Computed values

[r2SCAN ΔSCF on r2SCAN+rVV10 geometries] hydroxylated monoclinic ZrO2(-111), with 4.5 bridging OH per nm², surface Zr atom (bonded to 6 O, and to C of the adsorbate; 1.6 Å below the adsorbate-free surface's top heavy atom) beside intact adsorbed CO, coverage 0.75 per nm² (remark: its lab check passed, but had no case like this; less sure for a transition metal in a compound): Zr 3d5/2 core-level shift with respect to the substrate line = -0.22 eV, initial-state contribution to the substrate-referenced zirconium 3d5/2 binding-energy shift = -0.34 eV, Zr 3d5/2 XPS shift due to final-state effects, measured from the substrate's own peak = 0.12 eV